Within PBE0-D3(BJ)/SMD//B3LYP-D4 with no outer waters, the aqueous conversion of [HfCl3(OH)(H2O)2] (octahedral, singlet) to [HfCl3(OH)(H2O)3] (pentagonal bipyramidal, singlet) (balanced by liquid water) (remark: not checked against measurements) is found to have a standard Gibbs energy change at 25 °C of 19.3 kJ/mol.
Within rev-vdW-DF2, B substituting for one Si atom at a depth of 2.5 Å in Si-terminated tetragonal WSi$_2$(112) (remark: this method missed its lab check on pure metals) is found to have a substitution energy (B taken from gaseous BH3 minus 3/2 H2, Si returned to solid Si) of -0.10 eV and a segregation energy (from the like site 4.4 Å deep, negative if this site is favored) of -0.68 eV.
The reaction O-H* + Si(nPr)Cl3 → O-Si(nPr)Cl2* + HCl (first ligand exchange) on hydroxylated ($\bar{1}$11) surface of monoclinic HfO$_2$, bearing 2.3 terminal and 2.3 bridging OH groups per square nanometre (1.31 nm² cell) was studied in HSE06-D3(BJ)//r2SCAN+rVV10 (remark: not checked against measurements; that state lies past the path's highest saddle), where its adsorption energy before reaction (negative if bound) equals -1.59 eV.
Within ωB97M-V//ωB97X-D3(BJ), the gas-phase dissociation GaMe(OSiH3)⁻ → Ga(OSiH3)⁻ + CH3 (remark: not checked against measurements) is found to have a dissociation energy at 0 K of 2.56 eV.
the aqueous cleavage of the Si-B bond of SiH2(OH)-BH3⁻ (a cluster model of boron-doped silicon) by F⁻ (3 further explicit waters, etchant at 1 mol/L, direct path with no adduct) was studied in ωB97M-V/SMD//B3LYP-D4 (remark: this method missed its lab check; the change with temperature is unreliable; continuum solvation is poor at so high a charge), where its Gibbs energy barrier at 80 °C (largest rise from the reactants or any minimum reached first) equals 169.6 kJ/mol and its log10 of the Eyring rate per bond in s⁻¹ (80 °C, 1 mol/L of etchant) equals -12.2.
[Bi(H$_2$O)$_8$]³⁺(aq) + C$_2$H$_8$N$_2$(aq) ⇌ [Bi(C$_2$H$_8$N$_2$)(H$_2$O)$_5$]³⁺(aq) + 3 H$_2$O (ligand, in any protonation state: ethylenediamine) was studied in ωB97M-V/C-PCM//B3LYP-D4 with no outer waters (remark: the same calculation in ωB97M-V/SMD missed its lab check), where its log10 of the binding constant at 25 °C equals 16.3.
the aqueous conversion of [Hf(C3H4O3)(OH)2(H2O)3] (pentagonal bipyramidal, singlet, ligand bound by 1 alcohol O and 1 carboxyl O) to [Hf(C3H5O3)(OH)3(H2O)] (octahedral, singlet, ligand bound by 1 alcohol OH and 1 carboxyl O, protonated at coordinated alcohol O) (balanced by liquid water; ligand, in any protonation state: L-lactate) was studied in r2SCAN-D4/SMD//B3LYP-D4 with no outer waters (remark: not checked against measurements), where its standard Gibbs energy change at 25 °C equals -13.9 kJ/mol.
Within HSE06 on r2SCAN geometries, an O atom (bonded to 2 In, 1 Ga and 1 Zn; 2.94 Å from the defect) at an O vacancy (charge 0; the missing O was bonded to 2 In and 1 Zn; nearest metals In at 1.8 Å, Zn at 2.2 Å, In at 2.5 Å, Ga at 3.3 Å and In at 3.6 Å) in low-density non-crystalline InGaZnO$_4$ (mass density 4.75 g/cm³) (remark: such values missed their lab check; a learned potential made the glass; includes a lasting rearrangement of the glass) is found to have a quadrupole coupling C_Q of ¹⁷O of 3.37 MHz.